Simulation summary

vdW-DF2 gives PdPtSi (P3m1) (remark: doubtful: it includes the strain energy of another functional's geometry) a ΔHf of -0.4 eV per atom.
GGA-PBEsol predicts that kutnohorite MnCaC2O6 has a calculated Eg of 2.1 eV.